DFT results

crystal	space group	case	theory	remark	substitution energy [eV]
hexagonal YGaO3	P6_3cm	gallium-site niobium, 1 of 6 replaced	r2SCAN+rVV10	doubtful: it includes the strain energy of another functional's geometry	0.06
Ta3W2	I4/mmm	tungsten-site rhenium, 1 of 10 replaced	PBEsol	-	-0.81